First-principles data

[r2SCAN molecular dynamics] hydroxylated monoclinic HfO₂(1̄11) surface carrying 2.3 terminal and 2.3 bridging OH per nm², modified by Cl substitution of OH at 3.1 per nm², recoil ejection of HfCl from the surface, Hf at z_top − 2.51 Å (z_top = highest atom), HfCl kicked as one unit along the outward normal with its shared ligands, bonded to the surface via 6 Hf-O, 1 Hf-Cl and 1 Cl-Hf, A = 1.31 nm², T = 0 K, 24.47 eV recoil, single trajectory, fragment = kicked atoms + ligands that went with them − any that came off: M_frag (atomic spheres) at 11.8 fs = 0.00 μB, M_frag (atomic spheres) at 22.3 fs = 0.00 μB, M_frag (atomic spheres) at 35.8 fs = 0.00 μB, M_frag (atomic spheres) at 47.8 fs = 0.00 μB, M_frag (atomic spheres) at 62.8 fs = 0.00 μB, M_frag (atomic spheres) at 77.8 fs = 0.00 μB
[HSE06] quartz (silicon(IV) oxide) (space group P3₂21), lead on the silicon site, q = -1, S = 1/2, approximately C1 symmetry: total spin population on the O atoms = 0.66 electrons, total spin population on the Pb atoms = 0.33 electrons, total spin population on the Si atoms = 0.01 electrons
[optB88-vdW//rev-vdW-DF2] reaction MoHCp(CO)3* → MoCp(CO)3* + H* on Mo(110) precovered with 11.4 O per nm², surface cell area 1.75 nm² (remark: the same calculation in rev-vdW-DF2 missed its lab check on clean surfaces' barriers; a bond is so stretched that an adsorbate may be little more than its pieces; it may split as it lands; the layer has a lower arrangement that the search missed): activation barrier relative to the adsorbed reactant = 0.66 eV
[r2SCAN+rVV10] single W adatom on Ta(110) with Ir in a quarter of its top layer (remark: not checked against measurements; the added element's arrangement is assumed): lowest-barrier direction's hop activation energy = 1.931 eV, energy barrier for the exchange mechanism with a surface atom = 1.296 eV
[rev-vdW-DF2] Rh(CH₂CHCHCH₂) adsorbed on the Rh (100) facet (remark: this method missed its lab check): formation energy E_f with respect to solid rhodium and gaseous CH₄ and H₂ = 3.01 eV
[LDA] stack of α-In2Se3 (fourfold side up), α-In2Se3 (fourfold side down) and α-In2Se3 (fourfold side down) (bottom to top) in AcBbA CaAbC BcCaB stacking, stacking written from the bottom layer up, anion sites capitalized (remark: not checked against measurements; rough, as the gap is nearly or fully closed): interlayer gap d between layers 1 and 2 from the bottom, measured between facing atomic planes = 2.892 angstrom, interlayer gap d between layers 2 and 3 from the bottom, measured between facing atomic planes = 2.919 angstrom
[transition-state theory on r2SCAN+rVV10] single W adatom on Cu(100) with Ni in a quarter of its top layer (remark: not checked against measurements; a lower route may have been missed; functionals disagree on its spin; the added element's arrangement is assumed): single-path hopping rate in the most favourable direction at 25 °C = 2.6e-09 s⁻¹, single-path hopping rate in the most favourable direction at 100 °C = 4.8e-05 s⁻¹, single-path hopping rate in the most favourable direction at 250 °C = 3.4 s⁻¹, single-path hopping rate in the most favourable direction at 400 °C = 1600 s⁻¹
[transition-state theory with Eckart tunneling on ωB97M-V//ωB97X-D3(BJ)] gas-phase ligand exchange NiCl2 + SiH3N(CH3)2 → Ni(N(CH3)2)Cl + SiH3Cl (remark: not checked against measurements; the pair may be trapped as a complex): log10(k∞/k_coll) at 100 °C = -6.7, log10(k∞/k_coll) at 200 °C = -6.4, log10(k∞/k_coll) at 300 °C = -6.1, log10(k∞/k_coll) at 400 °C = -5.9
[rev-vdW-DF2 on r2SCAN+rVV10 geometries] As₂Se₃ (amorphous), reaction As-As + HF → As-F + H-As of one molecule with one As-As bond, averaged over 3 representative bonds (remark: the same calculation in r2SCAN+rVV10 missed its lab check on reaction energies; a learned potential made the glass): energy of the product minus that of the free molecule plus the empty glass = 0.53 eV
[r2SCAN on HSE06 geometries] m-zirconium oxide, tantalum on the zirconium site, charge 0, spin 1/2, about C1 symmetry, nucleus: Zr with 7 O at 2.06 to 2.27 Å, 3.47 Å from the atom with the most spin: Voronoi atomic spin population ρ = 0.018 electrons
[optB88-vdW on rev-vdW-DF2 geometries] (0001) face of bare ruthenium, ordered monolayer of the thiol C6HF5S (R-SH → RS* + ½ H2, R = pentafluorophenyl), areal density 3.97 nm⁻², 2-molecule supercell (remark: not checked against measurements; noisy by about 0.05 eV): work function of the unfunctionalized surface = 5.32 eV
[HSE06-D3(BJ)//r2SCAN+rVV10] clean Ge(111)-(2×2) with adatoms, reaction H2S(g) → SH* + H* (dissociative adsorption; SH goes to the Ge adatom and H to the Ge rest atom) at an adatom and the nearest rest atom (bare Ge and bare Ge), 1.66 nm² surface cell (remark: not checked against measurements): reactant adsorption energy (negative if bound) = -0.38 eV, reaction energy ΔE, separated reactants → product = -1.24 eV
[r²SCAN] trinickel silicide (Ni₃Si) (space group Pm3̄m), interstitial titanium atom (remark: not checked against measurements; it pushes an atom of Ni off its site): Ti defect formation energy (reference: elemental bulk Ti) = 3.19 eV
[PBEsol on HSE06 geometries] ordered Hf₀.₅Zr₀.₅O₂ (space group Pc), tantalum-carbon pair (Ta_Hf–C_O), polar orthorhombic phase, Hf and Zr in alternate (001) planes, charge 0, spin 1/2, on the O site with 2 Hf and 1 Zr at a mean 2.11 Å, about C1 symmetry, nucleus: Zr with 6 O at 2.04 to 2.30 Å and 1 C at 2.26 Å, 2.26 Å from the atom with the most spin (remark: hardly checked against measurements for such a metal; this charge is never the stable one; the isotropic part is numerically unsure by about 3 MHz; the isotropic part lacks core polarization): a_iso(⁹¹Zr) = 1.59 MHz
[RPBE on r2SCAN geometries] wolfram (W) (space group Pm3̄n), Cr impurity (remark: the same calculation in r2SCAN missed its lab check): activation energy for interstitial diffusion at equilibrium, referenced to the most stable site = 6.00 eV
[r²SCAN] molybdenum monocarbide (MoC) (space group P6̄m2), iron interstitial migration: Bader atomic charge of iron in the transition-state configuration = 0.04 e, magnetic moment of Fe at the transition state = 1.43 μB, saddle-point relaxation volume = 12.8 Å³, minimum Fe-C distance at the transition state = 1.92 angstrom, minimum Fe-Mo distance at the transition state = 2.26 angstrom
[r2SCAN+rVV10] MFM capacitor at V = 0 (film: Pca21 Hf₀.₅Zr₀.₅O₂ (001), both electrodes: TaN (111) with Ta termination), 8 cation planes thick, ordered alloy, rock-salt TaN strained to fit the film, abrupt single-domain model, polarization counted from cubic fluorite, with 1/2 O added and 1/2 H added for each outermost cation at its top interface, polarized away from the top interface, planes counted from the interface that the polarization points away from (remark: not checked against measurements; an electrode reconstructed): DOS at the Fermi level in cation layer 1 = 0.069 per eV per cation, DOS at the Fermi level in cation layer 2 = 0.0061 per eV per cation, DOS at the Fermi level in cation layer 3 = 0.00073 per eV per cation, DOS at the Fermi level in cation layer 4 = 7.8e-05 per eV per cation, DOS at the Fermi level in cation layer 5 = 5.7e-05 per eV per cation, DOS at the Fermi level in cation layer 6 = 0.00065 per eV per cation
[LAK on r2SCAN geometries] amorphous In-Ga-Zn-O (In:Ga:Zn = 3:2:1), Ga atom (bonded to 4 O; to 5 O without the defect; 3.34 Å from the defect) at an O vacancy (charge 0; the missing O was bonded to 1 In, 1 Ga and 1 Zn; nearest metals Zn at 2.1 Å, In at 2.3 Å, Ga at 2.5 Å, Ga at 2.6 Å and Zn at 3.2 Å) (remark: such values missed their lab check; a learned potential made the glass): C_Q(⁷¹Ga) = -30.9 MHz
[binary-encounter-Bethe (BEB) theory on G0W0 levels//ωB97X-D3(BJ)] gaseous Rh(NH2)2, name: diamidorhodium (remark: not checked against measurements): maximum total electron-impact ionization cross section = 13.4 Å², peak position of the electron-impact ionization cross section = 74 eV
[TASK] N vacancy close to the Si₃N₄/GaN interface for the two polar orientations of GaN, interface 2 between GaN (N face, (0001̄)) and amorphous Si₃N₄, 3.7 Å into the Si₃N₄, 3 Si nearest neighbours (remark: one site in one model; includes a wider rearrangement of the stack; the carrier is trapped on other atoms nearby; not converged with the cell's size; the same calculation in HSE06 missed its lab check): defect effective U parameter centered on charge state +1 = 0.98 eV, defect effective U parameter centered on charge state 0 = -0.06 eV
[DD-RSH-CAM] BiSbTe3 (space group P2/m), Pd on Bi's site, an ordered alloy (remark: an unsure finite-size correction; spin-orbit coupling matters here, and is left out; less sure for a partly filled d or f shell; a less sure level; this method missed its lab check): acceptor ionization energy (0/-) = 0.01 eV, (0/-) level's depth below the conduction band minimum = 0.46 eV
[HSE06 on r2SCAN geometries] a-In₂O₃, H atom (neighbours In at 1.82 Å (which has 4 O), In at 2.13 Å (5 O), In at 2.44 Å (4 O); nearest O at 2.79 and 2.81 Å) at an O vacancy holding two H (charge +2; as one H on metal and a hydroxyl; the missing O was bonded to 4 In; nearest metals In at 2.0 Å, In at 2.3 Å, In at 2.4 Å, In at 2.9 Å and In at 4.0 Å) (remark: such values missed their lab check, which had only other elements; a learned potential made the glass): nuclear quadrupole coupling constant C_Q of ²H = 0.042 MHz, ηQ = 0.47
[PBE0-D3(BJ) on r2SCAN+rVV10 geometries] amorphous Nb2O5, reaction Nb-O + HCl → Nb-Cl + H-O of one molecule with one Nb-O bond, at one 1.79 Å bond picked for a low transition state, with the attacked Nb bonded to 6 O, and the leaving O to 2 Nb at an angle of 144° to the bond (remark: a learned potential made the glass): computed HOMO–LUMO gap at Γ of the initial molecule-free cell = 5.09 eV
[ωB97M-V//r2SCAN+rVV10] HfF₄(100), reaction Hf(OiPr)3* + F* → Hf vacancy + HfF(OiPr)3(g) at a top Hf atom (originally bonded to 6 F), 1.52 nm² surface cell (remark: not checked against measurements; a state may be metastable): ΔE_des of the etch product = 4.31 eV
[optB88-vdW//rev-vdW-DF2] CH₃CH(CH₃)NH₂ adsorbate on NiAl(100), Al-terminated (remark: the same calculation in rev-vdW-DF2 missed its lab check on binding energies): harmonic free energy of adsorption at 10 Pa and 200 °C = -0.26 eV, harmonic free energy of adsorption at 10 Pa and 300 °C = -0.01 eV, harmonic free energy of adsorption at 10 Pa and 400 °C = 0.24 eV
[TASK] substitutional P on the Si site with added H near the Si₄O₅N₂/Si(001) interface, distance from interface 1 into the Si: 3.5 Å (remark: one site in one model; its depth differs with its charge; the same calculation in HSE06 missed its lab check): defect level (+2/0) above EV of silicon = 0.08 eV
[HSE06 at r2SCAN's lattice] ZB indium monophosphide, phosphorus-carbon pair (P_In–C_P), charge -1, C3v symmetry, local vibrational mode: the highest of 6, mainly a stretch of P-C: harmonic vibrational frequency (64-site supercell, single k-point) = 804 cm^-1
[r2SCAN + T-matrix and Boltzmann transport] cubic boron nitride, hydrogen on the nitrogen site, charge state 0, optimized geometry with off-center H, 1E20 defects/cc (remark: this method missed its lab check): κ_lat at 300 K with boundary scattering (L = 20 nm) = 50.5 W/(m·K), κ_lat at 300 K with boundary scattering (L = 100 nm) = 107 W/(m·K), κ_lat at 300 K with boundary scattering (L = 1000 nm) = 172 W/(m·K)
[optB86b-vdW on r2SCAN geometries] niobium(III) nitride (NbN) (space group P6̄m2), sodium on the niobium site (remark: not checked against measurements; a structure wasn't relaxed in its final electronic state): Na impurity formation energy, referenced to bulk Na and bulk Nb = 3.71 eV
[LC-ωPBE-D3(BJ)/SMD//B3LYP-D4] reaction of HF with Zr(OH)₃–OZr(OH)₃ (model compound for ZrO₂) that cleaves the Zr–O linkage in aqueous solution, 1 supplementary explicit water, [etchant] 1 mol/L, the new group coordinating to the metal as the first step (remark: this method missed its lab check; no saddle was found, so a constrained structure stands in for it; includes the metal's uptake of water; the metal may hold too few waters; forms with a further bridge, which can be much lower, were left out): TS3 free energy vs. free reactants (Zr-O bond rupture, 25 °C) = -22.0 kJ mol⁻¹
[HSE06 on r2SCAN geometries] amorphous Ga-Zn oxide (Ga:Zn = 1:1), O atom (bonded to 2 Ga and 1 Zn; 3.04 Å from the defect) at an O vacancy (charge +2; the missing O was bonded to 2 Ga and 1 Zn; nearest metals Ga at 2.0 Å, Ga at 2.4 Å, Zn at 2.7 Å, Ga at 3.5 Å and Ga at 3.7 Å) (remark: such values missed their lab check; a learned potential made the glass; the sign means little, as η is near 1): electric quadrupole coupling constant C_Q of the O-17 nucleus = 5.24 MHz
[binary-encounter-Bethe (BEB) theory on G0W0 levels//ωB97X-D3(BJ)] gaseous MoO(OH), name: hydroxooxomolybdenum (remark: not checked against measurements): total EI cross section (10 eV) = 0.270 Å², total EI cross section (12 eV) = 0.702 Å², total EI cross section (15 eV) = 1.85 Å², total EI cross section (20 eV) = 3.78 Å², total EI cross section (30 eV) = 6.27 Å², total EI cross section (50 eV) = 8.36 Å²